DFT results

With r2SCAN+rVV10, we obtain for PhSH adsorbed on bare Mo(110) (molecular adsorbate, areal density 0.89 nm⁻²) (remark: at best metastable, as a reacted form is lower in r2SCAN+rVV10) an E<sub>def</sub>(surface) of 0.36 eV, an adsorbate preparation energy of 1.56 eV, an interaction energy (E<sub>int</sub>) of the distorted fragments, adsorbate and surface of -5.72 eV and a nonlocal dispersion contribution to the adsorption energy of -0.84 eV.

Calculations on *SiHF<sub>3</sub> → *SiF<sub>3</sub> + *H on TaSi<sub>2</sub>(10-12) (Si-terminated) with r2SCAN+rVV10//rev-vdW-DF2 (remark: not checked against measurements) yield a ΔE of reaction with adsorbates at infinite separation of -0.76 eV.

With DD-PBE0 on HSE06 geometries, we obtain for Cu<sub>Hf</sub> in monoclinic hafnium dioxide (charge -2, spin 1/2, about C1 symmetry, nucleus: O with 1 Cu at 1.96 Å and 3 Hf at 2.12 to 2.23 Å, 1.96 Å from the atom with the most spin) a ¹⁷O Fermi contact term of -33.1 MHz, an electron–nuclear dipolar coupling constant T for ¹⁷O (A∥ = A<sub>iso</sub> + 2T) of -8.71 MHz, a ¹⁷O NQCC of -1.32 MHz and an integrated spin magnetization in the atom's Voronoi volume of 0.046 electrons.

Calculations on *CHOH → *COH + *H on Mo<sub>5</sub>Si<sub>3</sub>(110) (Si-terminated) with RPBE//rev-vdW-DF2 (remark: not checked against measurements) yield a ΔE of reaction with adsorbates at infinite separation of -0.74 eV.

Calculations on Zn<sub>Al</sub> in sapphire (aluminium oxide) (charge +1, spin 1, about C3 symmetry, nucleus: Al with 6 O at 1.84 to 1.96 Å, 1.9 Å from the atom with the most spin, mean of 3 alike) with r2SCAN on HSE06 geometries (remark: the sign means little, as η is near 1) yield a quadrupole coupling constant C<sub>Q</sub>(²⁷Al) of -2.20 MHz.

Calculations on the reaction Zn (adatom) + Ga (top layer) → Zn (top layer) + Ga (adatom) (an adatom's exchange into the top layer) on clean GaAs(110) (1.35 nm² cell) with HSE06-D3(BJ)//r2SCAN+rVV10 (remark: not checked against measurements) yield an E<sub>a</sub> of 1.17 eV and a reverse reaction barrier of 1.02 eV.

Calculations on an adlayer of NO on Co/Si-terminated CoSi2(110) (1.21 nm² cell) with r2SCAN+rVV10//rev-vdW-DF2 (remark: not checked against measurements) yield an average binding energy per adsorbate at 8.2 per nm², with negative meaning bound of -2.19 eV and an average binding energy per adsorbate at 9.9 per nm², with negative meaning bound of -2.15 eV.

Calculations on RhF* → Rh* + F* on Si-precovered Rh(111) (15.9 Si/nm²) (supercell area of 1.01 nm²) with rev-vdW-DF2 yield a Rh-F bond length in the transition state (breaking bond) of 2.05 Å, an abs(ν<sub>imag</sub>) at the TS, rigid slab of 108 cm^-1, a net Bader charge on the adsorbate in the activated complex of -1.34 e and a change in forward activation energy on including zero-point energy of -0.01 eV.

Calculations on N adatom on Ir(111) precovered with 3.9 C atoms per nm² (supercell area of 1.03 nm²) with optB88-vdW//rev-vdW-DF2 (remark: the same calculation in rev-vdW-DF2 missed its lab check on clean surfaces; the search may have missed a lower arrangement of the layer) yield a formation energy referenced to gas-phase NH<sub>3</sub> and H<sub>2</sub> of 1.05 eV and a ΔE<sub>ads</sub> relative to the clean surface (positive = weaker adsorption) of 0.54 eV.

With scalar-relativistic r2SCAN, we obtain for the isolated neutral C–Zn diatomic system (C → Zn (at rest), vs. E<sub>lab</sub>, classical scattering on the repulsive part of V(r), lowest state found) (remark: not checked against measurements) a −(1/N)(dE/dx)_n at E = 118 eV of 62.9 eV Å², a −(1/N)(dE/dx)_n at E = 355 eV of 104 eV Å², a −(1/N)(dE/dx)_n at E = 1184 eV of 165 eV Å² and a −(1/N)(dE/dx)_n at E = 3551 eV of 205 eV Å².

Calculations on gaseous TiF(OH)3 (name: fluorotrihydroxotitanium) with binary-encounter-Bethe (BEB) theory on Hartree-Fock orbitals with an ωB97M-V threshold (remark: not checked against measurements; Hartree-Fock's electronic state may differ from DFT's) yield an electron-impact ionization rate constant (Maxwellian EEDF, T<sub>e</sub> = 2 eV) of 4.6e-17 m³/s, an electron-impact ionization rate constant (Maxwellian EEDF, T<sub>e</sub> = 3 eV) of 6.2e-16 m³/s, an electron-impact ionization rate constant (Maxwellian EEDF, T<sub>e</sub> = 5 eV) of 6e-15 m³/s and an electron-impact ionization rate constant (Maxwellian EEDF, T<sub>e</sub> = 10 eV) of 4.3e-14 m³/s.

Calculations on the reaction CH2C(CH2)NC(CH3)NC(CH2)CH2* → CH2C(CH)NC(CH3)NC(CH2)CH2* + H* on Ni-terminated δ-Ni2Si(100) (axes b < a < c) with rev-vdW-DF2 (remark: not checked against measurements) yield a ΔE of reaction with adsorbates at infinite separation of 0.58 eV.

Calculations on the gas-phase reaction TiCl(OH)3 → Ti(OH)3 + Cl with PBE0-D3(BJ) yield a BDE_298 of 407.0 kJ mol⁻¹ and an entropy of reaction, ΔS<sub>rxn</sub> (T = 298 K, P = 1 bar) of 136 J/(mol K).

Calculations on interstitial H in amorphous In-Zn-O with an In/Zn atomic ratio of 5/1 (q = +1, H attached to an O that binds In at 2.10 Å, 2.29 Å and 2.38 Å, with the second-nearest O 1.72 Å from H) with r²SCAN (remark: a learned potential made the glass; this method's wavenumbers just missed their lab check) yield an O-H stretching vibration wavenumber without anharmonic correction of 3006 cm^-1, a r(O–H) of 1.002 Å and a net Bader charge of H of 0.61 e.

Calculations on the gas-phase reaction W(NMe2)5 → W(NMe2)4 + NMe2 with PBE0-D3(BJ) yield a W-L bond length in the reactant (L = leaving ligand, bound through N) of 2.019 Å, a summed Wiberg-Mayer bond order to the departing ligand of 0.85, a relaxed force constant of the bond that breaks of 234 N/m, an atoms-in-molecules (AIM) charge on the leaving ligand in the reactant of -0.50 e and a non-ZPE-corrected dissociation energy to fragments in their unrelaxed geometries of 353 kJ mol⁻¹.

Calculations on the reaction Si-N + H2 → Si-H + H-N of one molecule with one Si-N bond in a-SiOCN containing 11 at.% H (Si<sub>40</sub>O<sub>40</sub>N<sub>18</sub>C<sub>10</sub>H<sub>14</sub> cell) (for one typical Si–N bond of length 1.71 Å, Si bound to 1 O and 3 N, departing N bound to 3 Si, Si–N–Si angles of 117° and 135° to this bond) with rev-vdW-DF2 on r2SCAN+rVV10 geometries (remark: the same calculation in r2SCAN+rVV10 missed its lab check on reaction energies; the glass is a bond-switching model; the attacked bond doesn't fully break) yield a ΔE<sub>r</sub> with respect to the isolated gas molecule and the empty glass host (exothermic if < 0) of 1.99 eV.